Computed values

formula & symmetry & theory & magnetic moment per atom [μ_B/atom] \\
\hline
tetragonal CoRb2CsO4 & I-4m2 & vdW-DF2 & 0.50 \\